Computed values

| Compound | Space group | Theory | Remark | Result |
|---|---|---|---|---|
| MnH2Se2O8 | P21/c | r2SCAN+U | - | gap slope with pressure -95.5 meV/GPa; calculated gap slope with log volume 2.41 eV; calculated least direct gap slope with log volume 2.42 eV; log moment slope with log volume 0.01; hydrostatic bulk modulus 25.2 GPa |
| trigonal K2RhAgH6 | P-3m1, trigonal | r2SCAN shifted to the HSE06 gap | - | refractive index at long wavelengths 1.91; electronic permittivity 3.64; refractive index at 589 nm 1.99; birefringence at long wavelengths 0.292; birefringence at 589 nm 0.380; Abbe number 14 |
| C20H18Br4Cl2I2N2O2 | P-1 | r2SCAN+rVV10 | - | nearest neighbours (C–H) 1.08 Å; nearest neighbours (C–O) 1.22 Å; nearest neighbours (C–N) 1.34 Å; nearest neighbours (C–C) 1.35 Å; nearest neighbours (C–Cl) 1.72 Å; nearest neighbours (C–Br) 1.88 Å |
| hexagonal LiCe2In3 | P63/mmc, hexagonal | r²SCAN | - | magnetic moment 0.0 μB per atom |
| orthorhombic Pb2CuPaS5 | Cmc21, orthorhombic | r2SCAN shifted to the HSE06 gap + spin-orbit coupling | - | refractive index at long wavelengths 2.96; electronic permittivity 8.75; refractive index at 589 nm 3.45; birefringence at long wavelengths 0.247; birefringence at 589 nm 0.405; onset of direct absorption at 1 per μm 1.94 eV |
| monoclinic SrLaMgTaO6 | Pc, monoclinic | r2SCAN shifted to the HSE06 gap | - | refractive index at long wavelengths 2.00; electronic permittivity 3.99; refractive index at 589 nm 2.03; birefringence at long wavelengths 0.019; birefringence at 589 nm 0.020; Abbe number 40 |
| K5PuO5 | C2/c | r2SCAN+U | - | nearest neighbours (Pu–O) 2.07 Å; nearest neighbours (K–O) 2.60 Å |
| rhombohedral MgTi4Te8 | R-3m, rhombohedral | r2SCAN+rVV10 | - | mean Bader charge (Mg) 1.64 e; mean Bader charge (Ti) 1.47 e; mean Bader charge (Te) -0.94 e |
| YFe3Si2 | P63/mmc | r²SCAN | metallic, and in good metals electrons carry most of the heat | bulk over shear modulus 1.59; longitudinal sound speed 6.29 km/s; transverse sound speed 3.68 km/s; mean sound speed 4.08 km/s; Debye temperature 493 K; minimum lattice thermal conductivity 1.2 W/(m K) |
| rhombohedral Bi4SeS2 | R-3m, rhombohedral | r2SCAN+rVV10 | - | sunlight absorbed by an opaque piece 53 %; daylight through a 10 nm film 26 %; width of hyperbolic range 0.00 eV; mean interband ε2 from 800 to 2500 nm 20 |
| tetragonal La2Nb2O5Se2 | I4/mmm, tetragonal | r²SCAN | - | field gradient Vzz (La) 7.03 ×10²¹ V/m²; field gradient's asymmetry (La) 0.00; quadrupole coupling size (La) 35.0 MHz; highest NQR line (La) 7.51 MHz; field gradient Vzz (Nb) 3.66 ×10²¹ V/m²; field gradient's asymmetry (Nb) 0.00 |
| trigonal AcMgOsO6 | P312, trigonal | HSE | - | calculated band gap 1.2 eV |
| monoclinic CmAtBr2 | C2/m, monoclinic | r2SCAN+rVV10 | - | net moment 0.00 μB per formula unit |
| tetragonal LaYSi | I4/mmm, tetragonal | r²SCAN | - | states at the Fermi level per eV per atom of its element (La 5d) 0.69; states at the Fermi level per eV per atom of its element (La 4f) 0.063; states at the Fermi level per eV per atom of its element (Y 4d) 0.84; states at the Fermi level per eV per atom of its element (Si 3p) 0.14 |
| triclinic CuFe2V3O12 | P-1, triclinic | r2SCAN+U | - | volume 13 Å³ per atom |
| orthorhombic PuSBr | Pmmn, orthorhombic | r2SCAN+rVV10 | - | electron mass within layers 5.2 m_e; electron density of states mass 11 m_e; effective density of conduction states at 300 K 9.6e+20 per cm³; distance to the next conduction band of its spin 0.00 eV; hole mass 23 m_e; hole mass within layers 15 m_e |